DFT results

NiO2 [P63/mmc] by r2SCAN+U+rVV10 → in-plane (ab) electron effective mass 0.92 m0, electron effective mass along [001] 1.9 m0
rhombohedral rubidium dysprosium zirconium sulfide Rb₃Dy₃ZrS₈ [R3̄m] by r2SCAN+rVV10 → in-plane (ab) electron effective mass 0.61 m0, electron effective mass along [001] 1.4 m0
monoclinic rubidium terbium dysprosium telluride Rb₃Tb₂DyTe₆ [C2/m] by r2SCAN+rVV10 → electron effective mass along a 0.41 m0, electron effective mass me* along the b direction 0.41 m0, electron effective mass perpendicular to the ab plane 0.71 m0
orthorhombic cesium gold bromide Cs₃Au₂Br [Immm] by DFT (r2SCAN) → electron effective mass me* along the b direction 0.48 m0, electron effective mass along [001] 0.63 m0, electron effective mass along a 0.66 m0
triclinic C₁₆H₂₀N₂O₆ [P1̄] by r2SCAN+rVV10 → electron effective mass along a direction 12° from [11̄0] 2.5 m0, electron effective mass along a direction 22° from [101] 14 m0
AcScO2S [P4mm] by DFT (r2SCAN) → in-plane (ab) electron effective mass 3.0 m0, electron effective mass along [001] 0.34 m0
rhombohedral CoGeO₃ [R3̄] by r2SCAN+U → in-plane (ab) electron effective mass 0.38 m0, electron effective mass along [001] 0.44 m0
orthorhombic Tl₃Br₂Cl [Immm] by r2SCAN+rVV10 → electron effective mass along a 0.33 m0, electron effective mass along [001] 0.33 m0, electron effective mass me* along the b direction 0.35 m0
YNb(PO4)2(SO4) [Cc] by DFT (r2SCAN) → electron effective mass along [001] 2.8 m0, electron effective mass me* along the b direction 5.9 m0
triclinic Li₂MnVP₂O₁₀H₂ [P1̄] by r2SCAN+U → electron effective mass along a direction 11° from [111] 15 m0
tetragonal iron chromium oxide Fe₂CrO₄ [P4₁] by r2SCAN+U → in-plane (ab) electron effective mass 16 m0, electron effective mass along [001] 19 m0
trigonal PbB₁₂H₁₂ [P31c] by DFT (r2SCAN) → in-plane (ab) electron effective mass 1.4 m0, electron effective mass along [001] 1.2 m0